Calculated properties

hexagonal PtGdGeH [P6̄m2, no. 187] by r2SCAN -> net magnetic moment 0.00 μB/atom
tetragonal ZnPt₄Mg₃ [P4/mmm, no. 123] by r2SCAN -> lowest plasma frequency of any direction 6.14 eV, highest plasma frequency of any direction 7.53 eV, root-mean-square Fermi velocity 11.00 10⁵ m/s, resistivity times mean free path 13.0 10⁻¹⁶ Ω m², resistivity times mean free path, along the best axis 10.0 10⁻¹⁶ Ω m², resistivity times mean free path, along the worst axis 15.2 10⁻¹⁶ Ω m²
rhombohedral WBaRa₂O₆ [R3̄, no. 148] by HSE06 -> calculated least direct gap 4.28 eV
orthorhombic AlPtMg [Fddd, no. 70], no spin by PBE -> formation energy -0.74 eV/atom
AgAsSe2 [P21/c] by r2SCAN -> density 5.69 g/cm³, cohesive energy 2.83 eV/atom
monoclinic Fe₂RbO₄ [C2/m, no. 12] by r2SCAN+U -> net magnetic moment 0.00 μB/atom
monoclinic Hg₃TeI [C2/m, no. 12] by vdW-DF-cx -> density 8.69 g/cm³
rhombohedral Fe₂CaSrO₆ [R32, no. 155] by r2SCAN -> volume 10.9 Å³/atom
cubic MoTl₂LiF₆ [Fm3̄m, no. 225] by r2SCAN+U -> formation energy -2.57 eV/atom
triclinic P₂O₂Cl₈ [P1̄, no. 2] by PBE+D3 -> density 1.94 g/cm³
monoclinic Sr₂CO₆S [Pm, no. 6] by r2SCAN -> net magnetic moment 0.00 μB/atom
tetragonal NiLiF₄ [P4̄2₁m, no. 113] by HSE06 -> net magnetic moment 0.17 μB/atom
orthorhombic BeNi₂Ge₂ [Pnma, no. 62] by r2SCAN -> shear modulus 49 GPa, Young's modulus 132 GPa
cubic ZnCo₇ [Im3̄m, no. 229] by r2SCAN -> largest atomic moment 2.09 μB, magnetisation 1.67 T, size of the spin polarisation at Fermi level 54 %, lead of parallel spins over the best other order 161 meV per magnetic atom
KNaV2N4 [I-4] by r2SCAN+rVV10 -> formation energy -0.92 eV/atom
NiSi3P4 [Pmn21] by PBE -> net magnetic moment 0.00 μB/atom
cubic perovskite SrCrO3 [Pm-3m], double counting: following, kelvin: 600 by PBEsol+DMFT at 600 K, paramagnetic -> paramagnet's gap by DMFT 0.0 eV, mass enhancement by DMFT 3.2, electronic heat capacity coefficient γ by DMFT, per formula unit 24.4 mJ/(mol K²), paramagnet's largest lasting local moment along one axis by DMFT 1.6 μB, largest instantaneous local moment along one axis by DMFT 2.25 μB
monoclinic Pb₅O₄Te [P2₁/m, no. 11] by PBE -> volume 25.5 Å³/atom
LaTaON2 [Pna21] by PBE -> net magnetic moment 0.00 μB/atom
Rb7CuF9 [C2/m] by r2SCAN -> volume 21.0 Å³/atom
Zn4MnO2N3 [P1] by r2SCAN+rVV10 -> volume 11.3 Å³/atom
orthorhombic MnCu₂GeS₄ [Pmn2₁, no. 31] by r2SCAN -> net magnetic moment 0.00 μB/atom
tetragonal RbNbF₆ (rubidium hexafluoroniobate) [P4₂/mcm, no. 132] by r2SCAN -> formation energy -3.40 eV/atom
LiCa2Ge2 [P4/mbm] by r2SCAN -> net magnetic moment 0.00 μB/atom